| compound | symmetry | method | DOS within ~0.4 eV of E<sub>F</sub> [states/eV per atom] |
|---|---|---|---|
| IrB3 | P63/mmc | DFT (LDA) | 0.418 |